| crystal | space group | case | method | remark | result |
|---|---|---|---|---|---|
| Ru$_{4}$Rh$_{3}$Co | Pm | - | PBEsol | - | mean atomic volume 13 Å³ per atom |
| TiSi$_{3}$O$_{8}$ | P2/m | +0.5% biaxial strain in the (001) plane | PBEsol | doubtful | electron band mass 1.09 m₀ |
| PuGa | I4/mmm | +2.25% uniaxial strain along [110] | PBEsol | - | density of electronic states g(E) within roughly 0.2 eV on either side of the Fermi level 2.348 states/eV per atom; spin polarisation near the Fermi level 81.86 %; maximum spin magnetic moment on a single atom 5.254 μB; ΔE vs. the undeformed cell 2.397 meV per atom; longitudinal stress in uniaxial tension (+) or compression (−) 1.671 GPa |
| Zr$_{2}$Nb$_{2}$Ge$_{3}$ | C2/m | - | r²SCAN | - | density of electronic states g(E) within roughly 0.2 eV on either side of the Fermi level 0.406 states/eV per atom |
| AgZn$_{5}$ | Cmmm | -0.75% uniaxial strain along [010] | HSE06 | - | computed energy band gap 0.0 eV |
| MgCdMn$_{4}$S$_{2}$Se$_{4}$ | P1 | - | MACE-MPA-0 (machine-learned potential) | not the ground state | lowest optical-branch frequency at the BZ center (negative for an imaginary mode) 41.51 cm⁻¹ |
| MgGa$_{2}$SSe$_{3}$ | P1 | +2% uniaxial strain along [001], other dimensions held | PBEsol | - | ΔE vs. the undeformed cell 1.974 meV per atom; longitudinal stress in uniaxial tension (+) or compression (−) 1.379 GPa |
| NiCu | Pm$\bar{3}$m | on the lattice of IrCu | r²SCAN | - | net magnetization 0.2 Bohr magnetons per atom |
| PbBi$_{2}$S$_{4}$ | Cmcm | - | PET-MAD-S 1.6 (machine-learned potential) | - | lowest optical-branch frequency at the BZ center (negative for an imaginary mode) -57.20 cm⁻¹ |
| LaIn$_{2}$BiSe$_{4}$ | P2/m | - | HSE06 | - | computed energy band gap 0.3 eV |
| MnPtCoGe | F$\bar{4}$3m | - | r²SCAN | doubtful: the cell is unstable against strain in DFT | incompressibility 177 GPa |
| Hf$_{3}$Pb | Cmcm | - | HSE06 | doubtful: it includes the strain energy of another functional's geometry | formation energy 0.0 eV/atom |
| BeAu$_{2}$GeO$_{4}$ | I$\bar{4}$ | - | PBEsol | - | mean atomic volume 12 Å³ per atom |
| As3N5 | C2/c | - | r²SCAN | - | mean atomic volume 15 Å³ per atom |
| Co$_{3}$Ir$_{3}$Al$_{5}$Ge | Cmm2 | - | MACE-MPA-0 (machine-learned potential) | - | Hill shear modulus 98.40 GPa; VRH Young's modulus 257.8 GPa; Poisson's ratio (Voigt–Reuss–Hill average) 0.310; polycrystalline longitudinal elastic wave velocity v$_{l}$ 5.852 km/s; transverse sound velocity v$_{t}$ of the polycrystalline aggregate 3.071 km/s; θ$_{D}$ from elastic constants 437.8 K |
| Pt$_{4}$S | P$\bar{4}$2$_{1}$c | - | HSE06 | - | density of electronic states g(E) within roughly 0.2 eV on either side of the Fermi level 0.230 states/eV per atom |
| TiSTe | P3m1 | +3.6% biaxial strain in the (0001) plane | rev-vdW-DF2 | - | mean atomic volume 24 Å³ per atom |
| HfMo$_{5}$ | Cmmm | - | HISS | - | density of electronic states g(E) within roughly 0.2 eV on either side of the Fermi level 0.370 states/eV per atom |
| AuHg$_{2}$GaSe$_{3}$S | Cm | - | PET-OMat-S (machine-learned potential) | without LO-TO splitting | highest phonon wavenumber at q = 0 (without LO–TO splitting) 286 cm⁻¹ |
| ordered GeSe$_{0.75}$Te$_{0.25}$ | Pm | -1.6% uniaxial strain along [010] | DD-r2SCANH | - | computed lowest direct band-gap energy E$_{dir}$ 1.184 eV |
| AuInSe$_{2}$ | R$\bar{3}$m | - | LDA | - | mean atomic volume 22 Å³ per atom |
| calcium ferrite-type CaAl2O4 | Pnma | - | EV93 | - | electron band mass 0.93 m₀ |
| Zn$_{2}$V$_{3}$MnO$_{8}$ | R$\bar{3}$m | +1.5% biaxial strain in the (0001) plane | MACE-MPA-0 (machine-learned potential) | - | mean atomic volume 11 Å³ per atom |
| LaPtAu$_{2}$ | C2/c | - | rMS-RPBEl | - | mean atomic volume 21 Å³ per atom |
| ZrAg$_{6}$Al | P4/mmm | - | HSE06 | without LO-TO splitting | highest phonon wavenumber at q = 0 (without LO–TO splitting) 239 cm⁻¹ |
| C$_{6}$H$_{6}$In$_{2}$F$_{2}$O$_{4}$ | P$\bar{1}$ | - | rVV10 | - | mean atomic volume 11 Å³ per atom |
| LaMnIrP2 | F222 | - | MACE-MPA-0 (machine-learned potential) | - | formation energy -1.0 eV/atom |
| CsPdC$_{2}$N$_{2}$Br | I4/mmm | at 4 GPa | LDA | - | mean atomic volume 21 Å³ per atom |
| KLiNb$_{2}$S$_{6}$ | R3 | - | r²SCAN | - | direction-averaged hole mass m$_{h}$ (harmonic mean) 0.806 m₀ |
| NbRuSi | P$\bar{6}$2m | - | LDA | doubtful: it includes the strain energy of another functional's geometry | formation energy -0.7 eV/atom |
| germanium oxide (GeO$_{2}$) | P2$_{1}$/c | - | LDA | - | electron band mass 0.79 m₀ |
| LiNbRuSi | F$\bar{4}$3m | - | PET-OMat-S+D3(BJ) (machine-learned potential) | - | Hill shear modulus 103.5 GPa; VRH Young's modulus 263.1 GPa; single-crystal elastic constant C11 282.5 GPa; single-crystal elastic constant C12 145.9 GPa; single-crystal elastic constant C44 136.8 GPa; Poisson's ratio (Voigt–Reuss–Hill average) 0.271 |